Calculated properties

| Crystal | Space group | Functional | Remark | Directional harmonic mean hole mass ⟨1/mh*⟩⁻¹ [m₀] |
|---|---|---|---|---|
| CaPbMo2O8 | #82 | GGA-PBEsol | - | 1.848 |
| ordered Cs0.75Rb0.25F | #229 | GGA-PBEsol | doubtful | 1.835 |